Simulation summary

According to DFT (r2SCAN), H at an interstitial site in orthorhombic NdCoGa (#62) (remark: 4f moments left out) has an interstitial hydrogen binding energy of 0.19 eV, a volume change on inserting one H atom of 1.8 Å³ and a change in total magnetization of the cell upon insertion of one H atom of 0.20 μ_B.
According to DFT (r2SCAN), interstitial H in CaPd5 (P6/mmm) has an interstitial hydrogen binding energy of 0.44 eV, a volume change on inserting one H atom of -8.1 Å³ and a change in total magnetization of the cell upon insertion of one H atom of 0.00 μ_B.